With DFT (r2SCAN), we obtain for Ba2TiTaO6 [P4/mmm] an electronic density of states near the Fermi level (within about 0.2 eV) of 0.218 states/eV per atom, a spin polarisation of the electronic states near the Fermi level of 37.00 % and a highest spin magnetic moment among all atomic sites of 0.405 μB.